Simulation summary

[the study of a defect (r2SCAN, against HSE06's band edges)] perovskite YGaO3 (Pnma), interstitial Fe: ΔHf of the defect at EF = E_VBM + Eg/2 in its most favorable growth limit = 3.74 eV, interstitial formation energy at mid-gap (elemental reference) = 3.74 eV